Computed values

Al<sub>2</sub>BN<sub>3</sub>, 2D slab, +1% biaxial strain in its plane
functional: PET-MAD-S 1.6 (machine-learned potential)
energy difference ΔE with respect to the unstrained lattice: 5.908 meV/atom
mean in-plane 2D stress (positive = tensile): 2.522 N/m

cubic barium zirconium oxide, +2.25% uniaxial strain along [001]
functional: r²SCAN
energy difference ΔE with respect to the unstrained lattice: 5.961 meV/atom
tension-positive uniaxial stress: 5.755 GPa